Calculated properties

The reaction Ru(EtCp)2 → C14H17Ru* + H* (by C-H scission, on the surface's metal atoms; Ru(EtCp)2 = bis(ethylcyclopentadienyl)ruthenium) at a full inhibitor layer of (dimethylamino)trimethylsilane (bound by SiMe3(NMe2) + H* → SiC3H9* + C2H7N; 2.5 per nm²), less one molecule per cell, on model Ru native oxide: disordered RuO<sub>2</sub> overlayer on Ru(0001), 3.8 OH per nm² (1.57 nm² supercell, gas pressure 10 Pa) was studied in transition-state theory on optB88-vdW//r2SCAN+rVV10 (remark: not checked against measurements; from a constrained structure, not a true saddle; its electronic state is in doubt; one patch of a glass that a learned potential made; other bonds change too; with estimated vibrations), where its log10 of the reverse rate constant in s⁻¹ at 250 °C equals 12.3.

Within r2SCAN+rVV10, an O vacancy near the interface of amorphous HfO2 on amorphous InGaZn4O7 (1.8 Å into the amorphous InGaZn4O7 from interface 1, total charge 0, reaction: the O vacancy + H2 → 2 H on its cations) (remark: one path at one site in one model; more than one step, with one saddle converged; not checked against measurements) is found to have an apparent activation energy relative to the separated neutral site and gas-phase H<sub>2</sub> of 1.31 eV.

the Σ3 (112)[1-10] symmetric tilt grain boundary in rock-salt TiN was studied in r²SCAN (remark: not checked against measurements), where its work of separation into two free surfaces equals 3.28 J m-2.

Within GGA-PBEsol, La-doped layered hexagonal Al<sub>0.67</sub>Sc<sub>0.33</sub>N (16.7% of cation sites, layers held flat) (epitaxial constraint: wurtzite-phase (0001), biaxial strain 0%, single quasirandom configuration, Al<sub>24</sub>Sc<sub>16</sub>La<sub>8</sub>N<sub>48</sub>) (remark: the same calculation in HSE06 missed its lab check) is found to have a calculated band gap E<sub>g</sub> (counting any defect levels) of 1.19 eV.

the aqueous cleavage of the Ge-S bond of Ge(OH)3-SGeH3 (a cluster model of sulfur-passivated germanium) by HCl (extra explicit H2O: 3, etchant: 1 mol/L, preassociated, mechanism: associative) was studied in LC-ωPBE-D3(BJ)/SMD//B3LYP-D4 (remark: this method missed its lab check), where its Gibbs free energy barrier at 25 °C (largest rise from the reactants or any preceding minimum) equals 74.6 kJ/mol and its lg(k/s⁻¹) per bond from Eyring theory at 25 °C and c(preassociated etchant) = 1 mol/L equals -0.3.

Pd substituting for W at the (112) coherent twin boundary in W (Im-3m) was studied in r²SCAN, where its Bader charge of Pd at the site nearest the fault plane equals -0.77 e, its d<sub>min</sub>(Pd–X) at the site nearest the fault plane, X = any neighboring atom equals 2.757 Å, its Bader charge of Pd far from the fault equals -0.77 e, its d<sub>NN</sub>(Pd) far from the fault equals 2.776 Å and its relaxation volume at a bulk-like site far from the fault plane equals -0.6 Å³.

the gas-phase dissociation Al(iBu)Cl2 → Al(iBu)Cl + Cl was studied in ωB97M-V//ωB97X-D3(BJ) (remark: not checked against measurements), where its bond dissociation energy at 0 K equals 5.18 eV.

The etch step CF4(g) → CF3 (on 1 O and 1 Ti) + F (on 1 Ti) (CF4 breaking its C-F bond) on bare anatase TiO2(001) (1.28 nm² cell) was studied in HSE06-D3(BJ)//r2SCAN+rVV10 (remark: not checked against measurements; a higher saddle may lie on the way; the saddle covers only a later part of the step; the saddle covers only part of the step), where its energy barrier for the back reaction equals 4.25 eV.

W migration by the vacancy mechanism in CuAl2 (I4/mcm) (on Al's site, paired with a vacancy of Al) was studied in r²SCAN (remark: not checked against measurements), where its solute–vacancy binding enthalpy at 0 K (positive when the pair is bound) equals 0.24 eV.

N<sub>2</sub>H<sub>4</sub>* on Mo(110) was studied in detailed balance with unit sticking on rev-vdW-DF2 (remark: this method missed its lab check on binding energies), where its lg(k<sub>des</sub>/s⁻¹) at T = 200 °C equals -0.6, its lg(k<sub>des</sub>/s⁻¹) at T = 300 °C equals 2.5 and its lg(k<sub>des</sub>/s⁻¹) at T = 400 °C equals 4.6.

Within HISS, interstitial H in amorphous In-Ga-Zn oxide (In:Ga:Zn = 3:1:2) (168-atom sample no. 2, Fermi level at the conduction band minimum, against ½H2) (remark: a learned potential made the glass; not checked against measurements) is found to have a formation energy of the most favorable site in the +1 charge state of -1.03 eV and a lowest formation energy over sites at charge -1, considering only hydride configurations at -1 of 0.07 eV.

Within B2GP-PLYP-D3(BJ)//ωB97X-D3(BJ), the gas-phase ion-pair formation e⁻ + CuCp(PMe3) → CuCp⁻ + PMe3⁺ + e⁻ (remark: not checked against measurements; a structure keeps a stray imaginary mode) is found to have a 0 K thermochemical threshold energy of 9.32 eV.

Within r2SCAN+rVV10, O<sub>3</sub> on the (101) surface of α-cristobalite SiO<sub>2</sub> carrying 4.9 F atoms per nm² (not dissociated, surface concentration 0.61E14 cm-2) is found to have a shortest nonbonded O···O distance between adsorbate and surface of 2.85 Å and a largest change in oxygen-oxygen bond length on adsorption of 0.005 Å.

the gas-phase ion-pair formation e⁻ + GaMe2Et → GaMe2⁺ + C2H5⁻ + e⁻ was studied in ωB97M-V//ωB97X-D3(BJ) (remark: not checked against measurements), where its 0 K thermochemical threshold energy equals 9.13 eV.

Within transition-state theory on rev-vdW-DF2//r2SCAN+rVV10, the reaction O-H* + HfCl4 → O-HfCl3* + HCl at a full inhibitor layer of butylamine (bound by BuNH2 + OH* → C4H10N* + H2O; 4.2 per nm²), less one molecule per cell, on amorphous HfO<sub>2</sub> surface with an OH density of 6.7 nm⁻² (1.19 nm² supercell, gas pressure 10 Pa) (remark: not checked against measurements; an unconfirmed saddle; one patch of a glass that a learned potential made; the separated products may be too high; with estimated vibrations) is found to have a lg(r<sub>net</sub> / s⁻¹) per site, competing pathways excluded, T = 150 °C of 1.3, a lg(r<sub>net</sub> / s⁻¹) per site, competing pathways excluded, T = 250 °C of 3.5 and a lg(r<sub>net</sub> / s⁻¹) per site, competing pathways excluded, T = 350 °C of 4.0.

Within harmonic transition-state theory on RPBE//rev-vdW-DF2, the reaction TaCl5* + H* → TaCl4* + HCl* on Si-terminated TaSi2(10-12) is found to have a base-10 logarithm of the per-site forward rate constant in s⁻¹ at 200 °C and unit coverages of -3.3, a base-10 logarithm of the per-site forward rate constant in s⁻¹ at 300 °C and unit coverages of -0.3, a base-10 logarithm of the per-site forward rate constant in s⁻¹ at 400 °C and unit coverages of 1.8 and a log10 of the reverse reaction rate per site in s⁻¹ at unit coverages and 300 °C of 3.5.

Co(CH2CHCH) adsorbed on Si-terminated CoSi2(111) was studied in RPBE//rev-vdW-DF2 (remark: the same calculation in rev-vdW-DF2 missed its lab check), where its formation energy (reference species: Co(s), CH<sub>4</sub>(g), H<sub>2</sub>(g)) equals 3.29 eV.

Within LC-ωPBE-D3(BJ)/SMD//B3LYP-D4, the reaction of HF with Ti(OH)<sub>2</sub>F–OTi(OH)<sub>3</sub> (model compound for TiO<sub>2</sub>) that cleaves the Ti–O linkage in aqueous solution (pathway with the entering group first bound to the metal, at 1 M etchant with 3 more explicit waters) (remark: this method missed its lab check; includes the metal's uptake of water; the metal may hold too few waters; forms with a further bridge, which can be much lower, were left out) is found to have a ΔG<sub>RC</sub> relative to isolated reactants (T = 25 °C) of -1.3 kJ/mol, a free energy of TS1 (Ti–F formation with H transfer) relative to the isolated reactants at 25 °C of 18.7 kJ/mol, a Gibbs free energy of the first intermediate (bond intact, new non-water ligand on the metal) relative to the separated reactants at 25 °C of -30.8 kJ/mol, a ΔG of TS2 vs. separated reactants (H transfer, 25 °C) of -7.0 kJ/mol, a Gibbs free energy of the second intermediate (bond intact, new non-water ligand on the metal) relative to the separated reactants at 25 °C of -14.1 kJ/mol and a Gibbs free energy of TS3 (Ti-O bond cleavage) relative to the separated reactants at 25 °C of 12.2 kJ/mol.

Ti (P6<sub>3</sub>/mmc) (tensile axis ∥ [2-1-10], all other σ<sub>ij</sub> = 0) was studied in RPBE (remark: in r2SCAN the structure is unstable, or nearly so, even before it's strained; sensitive to the electronic smearing), where its tensile Cauchy stress σ at a strain of 1% equals 1.15 GPa, its tensile Cauchy stress σ at a strain of 2.5% equals 2.61 GPa, its tensile Cauchy stress σ at a strain of 5% equals 3.88 GPa, its tensile Cauchy stress σ at a strain of 6.2% equals 3.99 GPa, its tensile Cauchy stress σ at a strain of 7.5% equals 3.94 GPa and its tensile Cauchy stress σ at a strain of 10% equals 3.78 GPa.

Within transition-state theory on rev-vdW-DF2//r2SCAN+rVV10, the reaction SnCl4(g) + H* → SnCl3* + HCl(g) (exchange with a surface group; the two bonds swap partners) at a surface Ge atom next to Si on Si(001)-(2×1)-H surface (2.36 nm² surface cell) (remark: not checked against measurements; a lower path may exist) is found to have a common logarithm of the rate constant in s⁻¹ for the adsorbed reactant to cross the barrier at 800 °C of 8.2 and a common logarithm of the rate constant in s⁻¹ for the adsorbed reactant to cross the barrier at 1000 °C of 9.0.

the gas-phase ion-pair formation e⁻ + TiCp(NMe2) → TiCp⁺ + NMe2⁻ + e⁻ was studied in PBE0-D3(BJ)//ωB97X-D3(BJ) (remark: not checked against measurements), where its 0 K thermochemical threshold energy equals 8.67 eV.

Within rev-vdW-DF2//r2SCAN+rVV10, the reaction NH3(g) → NH2* + H* (dissociative adsorption; NH2 goes to the Ga adatom and H to the N rest atom) at an adatom and the nearest rest atom (bare Ga and bare N) on clean GaN(000-1)-2×2 with Ga adatoms (1.05 nm² cell) (remark: not checked against measurements) is found to have a reactant adsorption energy (negative if bound) of -1.26 eV and a product energy referenced to the separated reactants of -2.58 eV.

Within r2SCAN+rVV10, anatase TiO<sub>2</sub>:La (2 La replacing Ti, 1 O vacancy, 8-formula-unit cell) (relaxed to zero stress, lowest-energy configuration sampled, SG P1, axes as in ideal anatase, a ≤ b) (remark: not checked against measurements; the anatase cell is probably only metastable; the anatase cell is partly reconstructed) is found to have a lattice constant a of 3.739 Å, a b-axis length of 3.977 Å, a lattice parameter c of 10.894 Å, a formula-unit volume of 39.78 Å³ and a max(abs(α − 90°), abs(β − 90°), abs(γ − 90°)) of 9.5 degrees.

monoclinic (P21/c) HfO2 with Mn on 9.38% of the cation sites and compensating vacancies on 4.69% of the O sites (stress-free, one quasi-random Hf29Mn3O61 cell) was studied in r2SCAN+rVV10, where its average QTAIM atomic charge of Mn equals 1.51 e, its average QTAIM atomic charge of Hf equals 2.71 e and its average QTAIM atomic charge of O equals -1.36 e.